Computed values

r2SCAN gives Ti6C3O2N (C2/m) a closest Ti–C contact distance of 2.08 Å, a closest Ti–N contact distance of 2.12 Å and a closest Ti–O contact distance of 2.20 Å.
r2SCAN predicts that intermetallic Hf4IrAu (P4/mmm) has an absorption cross section per particle volume (C_abs/V) for a small sphere immersed in water, 400 to 700 nm of 13 μm²/μm³ and an absorption cross section per particle volume (C_abs/V) for a small sphere immersed in water, 700 to 1350 nm of 5.4 μm²/μm³.